Calculated properties

Compound	System	Theory	Remark	Solute segregation energy, referenced to a substitutional site in bulk Ir (negative values favour segregation) [eV]
Ru-doped Σ7 (321)[-111] symmetric tilt grain boundary in fcc Ir	Ir substitutional site, 3.5 Å off the boundary plane, 1 solute/0.83 nm²	r2SCAN meta-GGA	this method missed its lab check	0.03